* gas-phase ligand-exchange reaction SiH2I2 + SiF4 → SiHFI2 + SiHF3: ωB97X-D3(BJ) length of the first reactant's silicon–hydrogen bond undergoing reaction 1.48 Å, MBO of the reacting Si–H bond in reactant 1 0.94, Hirshfeld partial charge on the Si atom of the first reactant 0.24 e, separation between the Si and F atoms of the second reactant's reacting bond 1.57 Å, Mayer bond order of the second reactant's reacting silicon–fluorine bond 1.20, Hirshfeld charge of the silicon atom in the second reactant 0.69 e
* transition state of the gas-phase ligand exchange SiH3N(CH3)2 + Ga(CH3)3 → SiH2(CH3)(N(CH3)2) + GaH(CH3)2, singlet path: ωB97X-D3(BJ) Si-H distance (breaking bond) 1.65 Å, Mayer bond index of the breaking Si···H bond 0.46, Ga-C distance (breaking bond) 2.12 Å, Mayer bond index of the breaking Ga···C bond 0.61, incipient Si–C bond distance 2.32 Å, Mayer's bond order for the nascent silicon-carbon bond 0.49